At the ωB97M-V//r2SCAN+rVV10 level, AlMe2Cl adsorbed on GaN(0001), with OH on three in four of the top Ga atoms and H2O on the rest (coverage 0.95 per nm², intact) (remark: not checked against measurements; the slab has an unscreened polarization field; the surface is metastable, as it has a lower form) shows an adsorption energy (against half a free [AlMe2Cl]2 molecule) of -0.98 eV.

According to HSE06-D3(BJ) on r2SCAN+rVV10 geometries, one Cl2 molecule on free-standing graphene with a single-ring six-atom vacancy cluster edged by 6 C-H groups (one H per rim carbon) (remark: r2SCAN+rVV10 missed its lab check on the few such cases measured; the molecule can also react with the sheet) has an adsorption energy (in its physisorption well, negative if bound) of -0.240 eV.

According to HSE06-D3//r2SCAN+rVV10, BH3 adsorbed on bare Si(100), with buckled dimers (p(2×2)) (coverage 0.85 per nm², intact) (remark: the same calculation in r2SCAN+rVV10 missed its lab check; partly dissociated, with a bond stretched by over 18%) has an adsorption energy (against half a free B2H6 molecule) of -1.06 eV.

According to HSE06-D3//r2SCAN+rVV10, AlMe3 adsorbed on bare monoclinic HfO2(001) (molecularly adsorbed at 0.95 per nm²) (remark: not checked against measurements; the surface is metastable, as it has a lower form; at best metastable, as a reacted form is lower in r2SCAN+rVV10) has an adsorption energy (against half a free Al2Me6 molecule) of -1.98 eV.

At the r2SCAN+rVV10 level, AlMe3 adsorbed on amorphous SiO2 with 4.1 F per nm² (molecularly adsorbed at 0.69 per nm²) (remark: not checked against measurements; one small patch, and a learned potential made the glass; the surface is metastable, as it has a lower form; at best metastable, as a reacted form is lower in r2SCAN+rVV10) shows an adsorption energy (against half a free Al2Me6 molecule) of -0.03 eV.

At the RPBE-D3//r2SCAN+rVV10 level, AlMe2Cl adsorbed on fluorinated rutile TiO2(110), with 5.2 terminal F and 5.2 bridging F per nm² (molecularly adsorbed at 0.87 per nm²) (remark: not checked against measurements; its spin isn't that in which it was relaxed; the program warned about an electronic state; the gap nearly closes, so it's sensitive to the cell and method; depends on the slab's thickness; the surface is metastable, as it has a lower form; at best metastable, as a reacted form is lower in r2SCAN+rVV10) shows an adsorption energy (against half a free [AlMe2Cl]2 molecule) of -0.47 eV.

At the r2SCAN+rVV10 level, AlMe3 adsorbed on amorphous Si3N4 with 4.3 F and 4.3 NH per nm² (molecularly adsorbed at 0.86 per nm²) (remark: not checked against measurements; one small patch, and a learned potential made the glass; the surface is metastable, as it has a lower form) shows an adsorption energy (against half a free Al2Me6 molecule) of -0.51 eV.

At the rev-vdW-DF2 on r2SCAN+rVV10 geometries level, the H2O + holey h-BN system (one molecule on a free-standing single layer, six atoms of one ring removed, 6 rim atoms bearing one H apiece) (remark: r2SCAN+rVV10 missed its lab check on the few such cases measured) shows an adsorption energy (in its physisorption well, negative if bound) of -0.208 eV.

According to r2SCAN+rVV10, the reaction As4(g) → As4* (adsorption of a growth species) on clean GaAs(001)-β2(2×4) (2.55 nm² cell) (remark: not checked against measurements) has an adsorption energy (negative if bound) of -0.90 eV.

At the HSE06-D3(BJ)//r2SCAN+rVV10 level, the reaction GaCl(g) → GaCl* (adsorption of a growth species) on clean Ge(001)-(2×1) (periodic surface cell, 2.56 nm²) (remark: not checked against measurements) shows an adsorption energy (negative if bound) of -1.43 eV.

According to RPBE-D3//r2SCAN+rVV10, AlMe2Cl adsorbed on bare amorphous Al2O3 (coverage 0.90 per nm², intact) (remark: not checked against measurements; one small patch, and a learned potential made the glass; at best metastable, as a reacted form is lower in r2SCAN+rVV10) has an adsorption energy (against half a free [AlMe2Cl]2 molecule) of -1.89 eV.

According to HSE06-D3//r2SCAN+rVV10, (CH3)2AlCl adsorbed on unterminated AlN(10-10) (molecularly adsorbed at 1.08 per nm²) (remark: not checked against measurements; at best metastable, as a reacted form is lower in r2SCAN+rVV10) has an adsorption energy (against half a free [AlMe2Cl]2 molecule) of -3.02 eV.